r2SCAN+rVV10 shifted to the HSE06 gap run on C10H11NO3S [P-1] finished: refractive index at 589 nm (nearly perpendicular to the bc plane) = 1.58, refractive index at 589 nm (at 20° from c) = 1.91, refractive index at 589 nm (at 10° from b) = 1.94
r²SCAN run on AgPoF6 [Fm-3m] finished: unscreened plasma energy of free electrons = 2.50 eV, lowest plasmon = 2.05 eV, interband onset = 0.42 eV, width of clear window above plasmon = 3.36 eV, plasmonic quality −ε1/ε2 at 633 nm = 1.3, sunlight absorbed by an opaque piece = 49 %
r2SCAN + spin-orbit coupling run on Mn3Zn5 [Cmmm] finished: spin magnetisation = 0.39 T
r²SCAN run on MgNi2RhC [P4/mmm] finished: formation energy = -0.17 eV per atom
r2SCAN+rVV10 run on Ca3PbI8 [R-3m] finished: formation energy = -1.57 eV per atom
r²SCAN run on Rh2HfGa [I4/mmm] finished: states at the Fermi level = 0.24 per eV per atom
r2SCAN+rVV10 shifted to the HSE06 gap run on C14H12BNO8 [P-1] finished: refractive index at 589 nm (at 45° from a) = 1.56, refractive index at 589 nm (at 33° from b) = 1.86, refractive index at 589 nm (at 33° from c) = 1.90
r²SCAN run on Na2LiAgSe2 [Ibam] finished: theoretical least direct gap = 1.47 eV
r2SCAN+rVV10 run on Ce4O4I3Cl [P4mm] finished: volume = 23.8 Å³ per atom
r²SCAN run on Y2FeAl8 [P4/mmm] finished: nearest neighbours (Fe–Al) = 2.48 Å, nearest neighbours (Al–Al) = 2.60 Å, nearest neighbours (Y–Al) = 2.98 Å
r²SCAN run on Ta4Nb5Pd2 [P-1] finished: field gradient Vzz (Pd) = -1.51 ×10²¹ V/m², field gradient's asymmetry (Pd) = 0.76, quadrupole coupling size (Pd) = 24.1 MHz, highest NQR line (Pd) = 6.64 MHz
r²SCAN run on MnSb3 [Pnma] finished: states at the Fermi level = 0.35 per eV per atom